{"formula": "AgO", "sg": "P21/c", "xc": "r2SCAN + spin-orbit coupling", "remark": "The undoped crystal's own electrons and holes change the coefficient by 10 μV/K or more up to 10¹⁹ per cm³ at 300 K, up to 10²⁰ at 600 K and up to 10²¹ at 900 K, and the second set's often at heavier doping and lower temperature too. Those values, of which some even have their sign reversed, hang on the gap, and on giving electrons and holes the same relaxation time. r2SCAN usually makes a gap too narrow. HSE06 gives these bands a gap of 0.84 eV", "undoped Seebeck coefficient with scattering by density of states (300 K) [μV/K]": -246, "undoped Seebeck coefficient with scattering by density of states (600 K) [μV/K]": -145, "undoped Seebeck coefficient with scattering by density of states (900 K) [μV/K]": -114}
{"formula": "GaBa₂AsO", "sg": "P2₁/m", "case": "absolute temperature 600 K", "xc": "r2SCAN+rVV10", "lattice thermal conductivity within one 100 nm grain (a) [W/(m K)]": 0.64, "lattice thermal conductivity within one 100 nm grain (b) [W/(m K)]": 0.91, "lattice thermal conductivity within one 100 nm grain (c) [W/(m K)]": 0.62}
{"formula": "V₃BaO₈", "sg": "P1̄", "case": "absolute temperature 300 K", "xc": "r2SCAN+U", "frequency below which heat is carried (50%) [cm-1]": 49, "frequency below which heat is carried (90%) [cm-1]": 316}
{"formula": "MnZnO₂", "sg": "I4̄2d", "xc": "r2SCAN+U and HSE06", "static permittivity": 8.4}
{"formula": "Mg₄BaGe₃", "sg": "P4/mmm", "case": "hole carriers", "xc": "r2SCAN + spin-orbit coupling", "remark": "The undoped crystal's own electrons and holes change the coefficient by 10 μV/K or more up to 10²⁰ per cm³ at 300 K, up to 10²¹ at 600 K and up to 10²¹ at 900 K, and the second set's often at heavier doping and lower temperature too. Those values hang on the overlap, and on giving electrons and holes the same relaxation time. r2SCAN can close a real gap. HSE06 gives these bands no gap", "Seebeck coefficient at 900 K (doping 1e+18 per cm³) [μV/K]": 32, "Seebeck coefficient at 900 K (doping 1e+19 per cm³) [μV/K]": 34, "Seebeck coefficient at 900 K (doping 1e+20 per cm³) [μV/K]": 52, "Seebeck coefficient at 900 K (doping 1e+21 per cm³) [μV/K]": 96}
{"formula": "ordered W₀.₅Mo₀.₅", "sg": "Cmmm", "xc": "PBEsol + spin-orbit coupling", "plasma energy (a) [eV]": 7.8, "plasma energy (b) [eV]": 7.8, "plasma energy (c) [eV]": 7.7}
{"formula": "Co₃Fe₅", "sg": "P4/mmm", "xc": "PBEsol", "plasma energy (carriers by spin, majority) [eV]": 5.0, "states at Fermi level (carriers by spin, majority) [per eV per atom]": 0.16, "electron phonon coupling lambda (carriers by spin, majority)": 0.067, "transport electron phonon coupling (carriers by spin, majority)": 0.061, "plasma energy (carriers by spin, minority) [eV]": 2.1, "states at Fermi level (carriers by spin, minority) [per eV per atom]": 0.24}
{"formula": "NbAg₃Te₂Se₂", "sg": "Cmm2", "xc": "r2SCAN+rVV10", "volume [Å³ per atom]": 30.2}
{"formula": "V₂La₅O₁₂", "sg": "C2", "xc": "r2SCAN+U", "energy of formation [eV per atom]": -3.42}
{"formula": "BaMg(SO4)2", "sg": "R-3", "case": "at 600 K", "xc": "r2SCAN", "cubic forces at classical thermal displacements percent of harmonic": 18, "four phonon percent of heat carrying phonons scattering": 19, "tunnelling percent of conductivity": 28}
{"formula": "InLa₃S₆", "sg": "P2₁2₁2", "xc": "r2SCAN", "mean longitudinal polar phonon [meV]": 33}
{"formula": "Cr₃AlMn₂Se₈", "sg": "R3̄m", "case": "absolute temperature 300 K", "xc": "r2SCAN", "lattice thermal conductivity within one 100 nm grain (a) [W/(m K)]": 4.8, "lattice thermal conductivity within one 100 nm grain (b) [W/(m K)]": 4.8, "lattice thermal conductivity within one 100 nm grain (c) [W/(m K)]": 4.7}
{"formula": "Sr₃B₂N₄", "sg": "Pm3̄m", "xc": "r2SCAN", "strongest Raman line [cm-1]": 1114, "strongest Raman line percent of area": 34, "strongest Raman line efficiency [×10⁻⁹ per cm per sr]": 91, "total Raman efficiency [×10⁻⁹ per cm per sr]": 270, "mean electronic permittivity": 3.88}
{"formula": "MnK₂S₂", "sg": "Ibam", "case": "absolute temperature 300 K", "xc": "r2SCAN+rVV10", "frequency below which heat is carried (50%) [cm-1]": 48, "frequency below which heat is carried (90%) [cm-1]": 121}
{"formula": "GeIrSe", "sg": "P21", "case": "at 300 K", "xc": "r2SCAN", "lattice thermal conductivity [W/(m K)]": 18, "isotopically pure lattice thermal conductivity [W/(m K)]": 18, "lattice thermal conductivity in 100 nm grains [W/(m K)]": 8.6, "lattice thermal diffusivity [mm²/s]": 8.4, "isochoric heat capacity [MJ/(m³ K)]": 2.14, "heat capacity weighted anharmonic linewidth percent of frequency": 0.30}
{"formula": "gamma′-V₂O₅", "case": "absolute temperature 300 K", "xc": "r2SCAN", "median free path (heat carriers) [nm]": 5.2, "median speed (heat carriers) [km/s]": 2.3, "median lifetime (heat carriers) [ps]": 2.2}
{"formula": "BeLiBO₃", "sg": "P1̄", "xc": "r2SCAN", "static permittivity": 5.8}
{"formula": "CuF₃", "sg": "Im3̄", "xc": "r2SCAN", "mean phonon frequency (Cu) [cm-1]": 286, "mean phonon frequency (F) [cm-1]": 313}
{"formula": "SrVO3Cl", "sg": "Pnma", "case": "at 300 K", "xc": "r2SCAN", "frequency below which heat is carried (50%) [cm-1]": 101, "frequency below which heat is carried (90%) [cm-1]": 466}
{"formula": "rock-salt YS", "sg": "Fm-3m", "xc": "r2SCAN", "phonon energy below which half of the resistivity at 77 K lies [meV]": 12}
{"formula": "CuBa", "sg": "P6₃/mmc", "xc": "r2SCAN", "plasma energy (a) [eV]": 2.7, "plasma energy (c) [eV]": 2.7}
{"formula": "luzonite Ga3AlAs4", "sg": "P-43m", "case": "electrons", "xc": "HSE06 + spin-orbit coupling", "Seebeck coefficient at 600 K (doping 1e+18 per cm³) [μV/K]": -407, "Seebeck coefficient at 600 K (doping 1e+19 per cm³) [μV/K]": -246, "Seebeck coefficient at 600 K (doping 1e+20 per cm³) [μV/K]": -132}
{"formula": "BaMn2V2O8", "sg": "I41/acd", "case": "at 600 K", "xc": "r2SCAN+U", "frequency below which heat is carried in 100 nm grains (50%) [cm-1]": 54, "frequency below which heat is carried in 100 nm grains (90%) [cm-1]": 268}
{"formula": "topaz (Al₂SiO₄F₂)", "case": "absolute temperature 600 K", "xc": "r2SCAN", "frequency below which heat is carried in 100 nm grains (50%) [cm-1]": 134, "frequency below which heat is carried in 100 nm grains (90%) [cm-1]": 394}
{"formula": "RhYTeO₆", "sg": "P3̄1c", "xc": "r2SCAN", "vibrational free energy (50 K) [meV/atom]": 72, "vibrational free energy (100 K) [meV/atom]": 71, "vibrational free energy (200 K) [meV/atom]": 64, "vibrational free energy (298 K) [meV/atom]": 49, "vibrational free energy (600 K) [meV/atom]": -29, "vibrational free energy (1000 K) [meV/atom]": -189}
{"formula": "Y₂LaCs₃S₆", "sg": "C2/m", "case": "absolute temperature 300 K", "xc": "r2SCAN+rVV10", "lattice thermal conductivity [W/(m K)]": 2.6, "isotopically pure lattice thermal conductivity [W/(m K)]": 2.6, "lattice thermal conductivity in 100 nm grains [W/(m K)]": 1.8, "lattice thermal diffusivity [mm²/s]": 2.0, "isochoric heat capacity [MJ/(m³ K)]": 1.31, "heat capacity weighted anharmonic linewidth percent of frequency": 1.6}
{"formula": "YSc3S6", "sg": "P21/m", "xc": "HSE06 + spin-orbit coupling", "undoped Seebeck coefficient (900 K) [μV/K]": 27}
{"formula": "OsRuSrO₆", "sg": "P312", "case": "absolute temperature 300 K", "xc": "r2SCAN", "lattice thermal conductivity within one 100 nm grain (a) [W/(m K)]": 4.7, "lattice thermal conductivity within one 100 nm grain (b) [W/(m K)]": 4.7, "lattice thermal conductivity within one 100 nm grain (c) [W/(m K)]": 2.1}
{"formula": "WDyO₄Cl", "sg": "C2/m", "xc": "r2SCAN", "mean phonon frequency (Dy) [cm-1]": 129, "mean phonon frequency (W) [cm-1]": 207, "mean phonon frequency (O) [cm-1]": 453, "mean phonon frequency (Cl) [cm-1]": 165}
{"formula": "GeAs₂Te₄", "sg": "R3̄m", "case": "Ge 3d5/2 core-level photoemission", "xc": "HSE06", "binding energy from the valence band top [eV]": 29.21}
{"formula": "Y₃LaSe₆", "sg": "P2₁/m", "case": "absolute temperature 300 K", "xc": "r2SCAN+rVV10", "lattice thermal conductivity (a) [W/(m K)]": 1.9, "lattice thermal conductivity (b) [W/(m K)]": 3.5, "lattice thermal conductivity (c) [W/(m K)]": 2.4}
{"formula": "CH₃CsN₂O", "sg": "P2₁2₁2₁", "case": "hole carriers", "xc": "HSE06 + spin-orbit coupling", "remark": "The holes are so heavy that they may hop rather than move in bands, which the calculation assumes", "Seebeck coefficient at 900 K (doping 1e+18 per cm³) [μV/K]": 820, "Seebeck coefficient at 900 K (doping 1e+19 per cm³) [μV/K]": 622, "Seebeck coefficient at 900 K (doping 1e+20 per cm³) [μV/K]": 423, "Seebeck coefficient at 900 K (doping 1e+21 per cm³) [μV/K]": 224}